First-principles data

Crystal; System; Functional; Remark; Result
NiSi(111) slab with one Sn atom substituted at the Ni site 1.7 Å below its Ni/Si-terminated surface; off-site relaxation of Sn, indices for a cell with b < a < c; r²SCAN+rVV10 on rescaled rev-vdW-DF2 geometries; "the same calculation in rev-vdW-DF2 missed its lab check on pure metals; metastable, as the impurity lies over 1 eV lower away from the site"; substitution energy (Sn taken from solid α-Sn, Ni returned to ferromagnetic solid Ni) 2.85 eV
β-Si3N4(0001) (6.0 NH2/nm², 6.0 NH/nm²); "surface N atom (bonded to 3 H and Si; donating an H bond to Cl, donating an H bond to N; level with the adsorbate-free surface's top heavy atom) beside intact adsorbed TaCl5, surface concentration Γ = 0.67 nm⁻²"; r²SCAN ΔSCF on r²SCAN+rVV10 geometries; "its lab check passed, but had no case like this; a bond of the surface opens"; "N 1s binding energy (referenced to the vacuum level of the adsorbate-free surface, calibrated to one measured line) 404.42 eV; ΔBE(N 1s) vs. the substrate peak 4.00 eV; initial-state term of ΔE_B(N 1s) relative to the substrate line 3.03 eV; final-state contribution to the N 1s core-level shift relative to the substrate peak 0.97 eV"
gaseous BMe(OH2)⁺; doublet, cation of: aqua(methyl)boron; ωB97X-D3(BJ); -; "d(B–C) 1.524 Å; d(B–O) 1.463 Å; C–B–O interatomic angle 121 degrees"
solution-phase equilibrium [MnF(H2O)5]⁺ ⇄ [MnF(OH)(H2O)4] + H⁺ (solvent: water); -; PBE0-D3(BJ)/SMD//B3LYP-D4 with no outer waters and a literature proton hydration energy; "the same calculation in ωB97M-V/SMD missed its lab check; the method's mean absolute error on like measurements is 4.1 log units"; pK_a at 25 °C 14.6